A C atom (bonded to 3 H and Si; C-Si 1.85 Å) of intact adsorbed SiMe3(NHSiMe3) on bare a-InGaZnO4 surface (coverage 0.86 per nm²) was studied in PBEsol ΔSCF on r2SCAN+rVV10 geometries (remark: its lab check passed, but had no case like this; one small patch, and a learned potential made the glass; a bond of the surface opens), where its C 1s XPS binding energy referred to the vacuum level of the surface before adsorption and calibrated to a single measured peak equals 289.24 eV.

The reaction O-H* + HfCpCl3 → O-HfCl3* + CpH (HfCpCl3 = trichloro(cyclopentadienyl)hafnium) at a full inhibitor layer of (dimethylamino)trimethylsilane (bound by SiMe3(NMe2) + H* → SiC3H9* + C2H7N; 2.8 per nm²), less one molecule per cell, on amorphous SiO2 with 4.1 OH per nm² (1.45 nm² cell, gas at 10 Pa) was studied in transition-state theory on rev-vdW-DF2//r2SCAN+rVV10 (remark: not checked against measurements; one patch of a glass that a learned potential made; the slab has a lower form; with estimated vibrations), where its log10 of the site-normalised net rate (s⁻¹) at 150 °C, parallel reactions not considered equals -12.1, its log10 of the site-normalised net rate (s⁻¹) at 250 °C, parallel reactions not considered equals -10.3 and its log10 of the site-normalised net rate (s⁻¹) at 350 °C, parallel reactions not considered equals -9.0.

Within rev-vdW-DF2, the reaction Ru(C6H6)(tmm)(g) + 4 NH3(g) → Ru(s) + C6H6(g) + 4 HCN(g) + 7 H2(g) (tmm: trimethylenemethane) (remark: this method missed its lab check, putting depositions too far uphill) is found to have an electronic reaction energy ΔEr of 6.95 eV, a Gibbs free energy of reaction at 200 °C and 1 bar partial pressure of each gas of 0.90 eV, a Gibbs free energy of reaction at 300 °C and 1 bar partial pressure of each gas of -0.04 eV and a Gibbs free energy of reaction at 400 °C and 1 bar partial pressure of each gas of -0.99 eV.

The reaction O-H* + HfCl4 → O-HfCl3* + HCl at a full inhibitor layer of methanesulfonic acid (bound by MeSO3H + OH* → CH3SO3* + H2O; 4.2 per nm²), less one molecule per cell, on amorphous HfO2 with 6.7 OH per nm² (1.19 nm² cell, gas at 10 Pa) was studied in transition-state theory on r2SCAN+rVV10 (remark: not checked against measurements; one patch of a glass that a learned potential made; the reference layer relaxed to a lower form; with estimated vibrations), where its log10 of the site-normalised net rate (s⁻¹) at 150 °C, parallel reactions not considered equals 3.7, its log10 of the site-normalised net rate (s⁻¹) at 250 °C, parallel reactions not considered equals 3.7 and its log10 of the site-normalised net rate (s⁻¹) at 350 °C, parallel reactions not considered equals 3.2.

A free-standing (110) slab, 0.68 nm thick, of MoSi2 (molybdenum disilicide) in I4/mmm, No. 139 (3 atomic layers, with 5.6 F atoms/nm² adsorbed in an ordered layer on the top face) was studied in r2SCAN (remark: not checked against measurements), where its adsorption energy per F atom relative to ½ F2 (negative = bound, no ZPE) equals -3.71 eV.